Computed values

According to DD-RSH-CAM, Si on P's site in Sr3P14 (P21/c) (site 4e at 0.38 0.71 0.73) (remark: further charges may be stable) has a (+1/−1) transition level above the valence band of 0.96 eV and a (+1/−1) transition level below the conduction band of 1.80 eV. According to r2SCAN with HSE06 band edges, the point defect Li_Mg in MgSr₂TeO₆ (C2/m) has a (0/−1) acceptor level above the valence band of 0.91 eV and a (0/−1) acceptor level below the conduction band of 3.68 eV. At the r2SCAN+rVV10 with HSE06 band edges level, N vacancy in C11H13ClN2O2 (P21) (site 2a at 0.15 0.18 0.61) shows a (0/−1) acceptor level above the valence band of 3.10 eV and a (0/−1) acceptor level below the conduction band of 1.08 eV. According to DD-RSH-CAM, the point defect Hᵢ in Ga₂CaAs₂ (R-3m) has a (0/−1) acceptor level above the valence band of 0.00 eV and a (0/−1) acceptor level below the conduction band of 0.38 eV. At the r2SCAN with HSE06 band edges level, the point defect V_B in MgCaB₁₄ (Imma) (Wyckoff position 8h (0, 0.14, 0.38)) shows a (+3/+2) triple donor level above the valence band of 0.31 eV, a (+3/+2) triple donor level below the conduction band of 1.46 eV, a (+2/+1) double donor level above the valence band of 0.67 eV, a (+2/+1) double donor level below the conduction band of 1.10 eV, a (+1/0) donor level above the valence band of 1.04 eV and a (+1/0) donor level below the conduction band of 0.73 eV. At the HSE06 level, the Zr_Al-Zr_Al complex in sapphire (aluminium oxide) shows a (+2/+1) double donor level above the valence band of 4.91 eV, a (+2/+1) double donor level below the conduction band of 3.19 eV, a (+1/0) donor level above the valence band of 5.55 eV, a (+1/0) donor level below the conduction band of 2.56 eV, a (0/−1) acceptor level above the valence band of 6.58 eV and a (0/−1) acceptor level below the conduction band of 1.52 eV. According to r2SCAN+rVV10 with HSE06 band edges, interstitial Ge in PdGeO4 (C2/m) (remark: further charges may be stable) has a (+4/+3) transition level above the valence band of 1.27 eV and a (+4/+3) transition level below the conduction band of 1.84 eV. At the HSE06 level, the Naᵢ-S_O complex in quartz (silicon dioxide) (P3₂21) (remark: S_O–Na_i(+3) may not be converged; the host may rearrange around S_O–Na_i(+3)) shows a (+3/0) transition level above the valence band of 2.25 eV and a (+3/0) transition level below the conduction band of 5.53 eV. According to DD-RSH-CAM, Sn on W's site in 2H-WSe2 (P63/mmc) has a (+1/0) donor level above the valence band of 0.08 eV, a (+1/0) donor level below the conduction band of 1.44 eV, a (0/−1) acceptor level above the valence band of 0.61 eV, a (0/−1) acceptor level below the conduction band of 0.90 eV, a (−1/−2) double acceptor level above the valence band of 1.17 eV and a (−1/−2) double acceptor level below the conduction band of 0.34 eV. At the r2SCAN with HSE06 band edges level, the point defect V_Si in MgBa₄Si₂N₆ (Fddd) shows a (+2/+1) double donor level above the valence band of 1.71 eV, a (+2/+1) double donor level below the conduction band of 0.85 eV, a (+1/−1) transition level above the valence band of 1.82 eV, a (+1/−1) transition level below the conduction band of 0.74 eV, a (−3/−4) transition level above the valence band of 2.19 eV and a (−3/−4) transition level below the conduction band of 0.36 eV. At the PBE0 level, the W_Hf-S_O complex in baddeleyite-type hafnium dioxide (remark: some electrons of S_O–W_Hf(-3) may be the host's own; a level of S_O–W_Hf may be missing) shows a (−1/−3) transition level above the valence band of 5.77 eV. At the r2SCAN with HSE06 band edges level, the point defect Pᵢ in Ga₂SbP (I-42d) shows a (+1/0) donor level above the valence band of 0.51 eV, a (+1/0) donor level below the conduction band of 1.09 eV, a (0/−1) acceptor level above the valence band of 0.66 eV and a (0/−1) acceptor level below the conduction band of 0.94 eV. According to r2SCAN with HSE06 band edges, the point defect V_P in CoSb2-type rhodium diphosphide (4e site (0.34, 0.62, 0.13)) (remark: further charges may be stable) has a (+1/0) donor level above the valence band of 0.44 eV, a (+1/0) donor level below the conduction band of 0.38 eV, a (0/−1) acceptor level above the valence band of 0.60 eV and a (0/−1) acceptor level below the conduction band of 0.22 eV. According to HSE06, Ge on P's site in Ca5P8 (C2/m) (site 4i at 0.45 0 0.34) has a (+1/−1) transition level above the valence band of 0.14 eV and a (+1/−1) transition level below the conduction band of 1.74 eV. At the r2SCAN with HSE06 band edges level, Sr vacancy in Sr2PO3N (Pnma) (site 4c at 0.16 0.25 0.58) shows a (−1/−2) double acceptor level above the valence band of 1.58 eV and a (−1/−2) double acceptor level below the conduction band of 3.67 eV. According to HSE06, the point defect Hᵢ in α-calcium dihydride has a (+1/−1) transition level above the valence band of 2.44 eV and a (+1/−1) transition level below the conduction band of 1.61 eV. At the HSE06 level, N on O's site in SrWO4 (P4/nbm) (remark: further charges may be stable) shows a (0/−1) acceptor level above the valence band of 2.48 eV and a (0/−1) acceptor level below the conduction band of 2.86 eV. According to r2SCAN with HSE06 band edges, the point defect V_N in LiCsCN₂ (P2/c) has a (+1/0) donor level above the valence band of 3.21 eV, a (+1/0) donor level below the conduction band of 0.81 eV, a (0/−1) acceptor level above the valence band of 3.77 eV and a (0/−1) acceptor level below the conduction band of 0.25 eV. According to HSE06, the point defect Teᵢ in tetradymite-type Bi₂Te₂Se (R-3m) has a (+1/0) donor level above the valence band of 0.43 eV and a (+1/0) donor level below the conduction band of 0.27 eV. According to r2SCAN with HSE06 band edges, the point defect N_O in TaInSr₂O₆ (P2₁/c) (4e site (0.26, 0.71, 0.04)) has a (+3/+2) triple donor level above the valence band of 0.83 eV, a (+3/+2) triple donor level below the conduction band of 5.02 eV, a (+2/0) transition level above the valence band of 1.70 eV, a (+2/0) transition level below the conduction band of 4.14 eV, a (0/−1) acceptor level above the valence band of 2.09 eV and a (0/−1) acceptor level below the conduction band of 3.75 eV. At the r2SCAN with HSE06 band edges level, the point defect F_Se in Mg₅Se₄S (Immm) (4j site at (0.5, 0, 0.3)) shows a (+1/0) donor level above the valence band of 2.68 eV and a (+1/0) donor level below the conduction band of 0.01 eV. According to r2SCAN+rVV10 with HSE06 band edges, the point defect Te_Sb in GeSb₂Te₄ (GST-124) (R3m) (3a site at (0, 0, 0.24)) (remark: further charges may be stable) has a (+1/−1) transition level above the valence band of 0.09 eV and a (+1/−1) transition level below the conduction band of 0.31 eV. According to PBE0, the W_Hf-F_O complex in HfZrO₄ (hafnium zirconate) (Pc) (ordered mixed crystal) (remark: some electrons of F_O–W_Hf(-2) may be the host's own) has a (−1/−2) double acceptor level above the valence band of 5.29 eV. At the HSE06 level, Si on N's site in Zr2ON2 (P1) (site 1a at 0.49 0.8 0.52) (remark: further charges may be stable) shows a (+3/+1) transition level above the valence band of 1.93 eV, a (+3/+1) transition level below the conduction band of 0.72 eV, a (+1/0) donor level above the valence band of 2.63 eV and a (+1/0) donor level below the conduction band of 0.02 eV. According to r2SCAN with HSE06 band edges, the point defect Zn_S in 6H-zinc(II) sulfide (2b site (1/3, 2/3, 0.96)) (remark: further charges may be stable) has a (+2/+1) double donor level above the valence band of 1.75 eV, a (+2/+1) double donor level below the conduction band of 1.65 eV, a (+1/0) donor level above the valence band of 1.97 eV, a (+1/0) donor level below the conduction band of 1.42 eV, a (0/−1) acceptor level above the valence band of 2.80 eV and a (0/−1) acceptor level below the conduction band of 0.59 eV. At the r2SCAN+rVV10 with HSE06 band edges level, Ho on the Ag site in AgZnGaTe3 (Cm) (remark: further charges may be stable; 4f levels left out) shows a (+2/0) transition level above the valence band of 0.72 eV and a (+2/0) transition level below the conduction band of 0.26 eV. In experiments on Si (Fd-3m), the defect level below the conduction band is 0.054 eV (for As, donor, shallow) and the defect level below the conduction band is 53.7 meV (single crystal, for As, donor). According to r2SCAN with HSE06 band edges, As on Si's site in hexagonal diamond Si (P63/mmc) has a (+1/0) donor level above the valence band of 0.94 eV and a (+1/0) donor level below the conduction band of 0.03 eV. At the DD-RSH-CAM level, the point defect Hᵢ in SnAl₄O₇ (Pmn2₁) shows a (+1/−1) transition level above the valence band of 4.42 eV and a (+1/−1) transition level below the conduction band of 1.80 eV. At the HSE06 level, interstitial H in ZnSnSbAs (Cc) shows a (+1/0) donor level above the valence band of 0.51 eV and a (+1/0) donor level below the conduction band of 0.00 eV. At the HSE06 level, the point defect Hᵢ in GaIn₂Cu₃Se₆ (C2) (remark: further charges may be stable) shows a (+1/−1) transition level above the valence band of 0.92 eV and a (+1/−1) transition level below the conduction band of 0.03 eV. At the r2SCAN+rVV10 with HSE06 band edges level, interstitial Cu in O1-NiO2 (P-3m1) (remark: further charges may be stable) shows a (+2/+1) double donor level above the valence band of 1.30 eV and a (+2/+1) double donor level below the conduction band of 1.18 eV. According to r2SCAN with HSE06 band edges, Mg vacancy in MgAl2S4 (Pnma) (remark: further charges may be stable) has a (+4/+2) transition level above the valence band of 0.34 eV, a (+4/+2) transition level below the conduction band of 3.72 eV, a (+2/0) transition level above the valence band of 1.01 eV, a (+2/0) transition level below the conduction band of 3.05 eV, a (−1/−2) double acceptor level above the valence band of 1.51 eV and a (−1/−2) double acceptor level below the conduction band of 2.55 eV.